| Compound | Space group | Functional | Remark | K0 [GPa] |
|---|---|---|---|---|
| Pt₈AgAu | P2/m | r²SCAN | - | 236 |
| ordered ZnSn₀.₇₅Ge₀.₂₅N₂ | P1 | PET-OMat-S+D3(BJ) (machine-learned potential) | - | 145 |
| NaYSSe | R3m | PBEsol | - | 45 |
| Ca₄MgTe₄S | Immm | r²SCAN | - | 44 |
| K₂PbSnAs₂ | P3m1 | PBEsol | - | 26 |
| Sr₂Au | Pnnm | SevenNet-l3i5 (machine-learned potential) | - | 25 |
| AgIn3Sb2Te2 | P-4m2 | LDA | - | 47 |
| ordered Mg₀.₅Cd₀.₅Te₀.₂₅Se₀.₇₅ | C2 | PBEsol | - | 46 |
| Au3Al3Se5S | Cm | HISS | - | 76 |
| HfZrS | Imm2 | PET-OMat-S (machine-learned potential) | - | 121 |
| MoRu₄Al₃ | I4/mmm | MACE-MPA-0 (machine-learned potential) | - | 252 |
| Ba₄GeTeI₂ | P2/m | r²SCAN | - | 22 |
| Pt₅Cu₄ | I4/mmm | MACE-MPA-0 (machine-learned potential) | - | 193 |
| ordered K₀.₅Rb₀.₅CdF₃ | Fm3̄m | PET-MAD-S 1.6 (machine-learned potential) | - | 65 |
| ordered Mg₀.₅Cd₀.₅S | Cm | r²SCAN | - | 60 |
| Y₄Cu₄O₄SeS₃ | I4mm | PBEsol | - | 99 |
| AgCuNiSn | Ama2 | SevenNet-l3i5 (machine-learned potential) | - | 105 |
| MgZn₂Se₃ | I4̄m2 | PET-OMat-S (machine-learned potential) | - | 52 |
| Lu₄SO₇ | Cm | HSE06 | - | 113 |
| ordered Zn₀.₅Cd₀.₅SiAs₂ | I4̄ | PBEsol | - | 71 |
| ordered Sn₀.₁₂₅Si₀.₈₇₅C | Fmm2 | GFN1-xTB (tight binding) | - | 197 |
| Ni₅Si | P6̄2m | PBEsol | - | 240 |
| Y4P3Bi | Pm-3m | PET-OMat-S (machine-learned potential) | - | 71 |
| SrZn₃ | Pmmn | PBEsol | - | 46 |
| TiTa₂Mo | Immm | EAM (force field) | - | 178 |
| AlB2PAs2 | Imm2 | PBEsol | - | 116 |
| ordered Ti₂Pt₂Al₀.₅In₀.₅Sb | I4̄ | PET-OMat-S+D3(BJ) (machine-learned potential) | - | 148 |
| LuSi | P2₁/m | r²SCAN | - | 102 |
| Sc₆N₅ | C2/m | PBEsol | - | 175 |
| RuCo₂GeSi₂ | P4mm | r²SCAN | doubtful | 223 |
| Rb₂TeCl₄I₂ | I4/m | r²SCAN | - | 10 |
| Hf2CoSn | P21/m | SevenNet-0 (machine-learned potential) | doubtful: it relaxed to a cell whose proportions differ from the given one's by over 8% | 98 |